crystal & symmetry & case & functional & a [Å] & unit-cell edge length c [Å] & mean dopant-site bond length (CN = 6) [Å] & change in cell volume per atom [%] \\
\hline
TaNbCAs & P$\bar{6}$m2, no. 187 & bismuth replacing arsenic (BiAs) (next to 6 Nb), 1 out of 8 & DFT-r2SCAN & 3.348 & 12.02 & 2.812 & 1.974 \\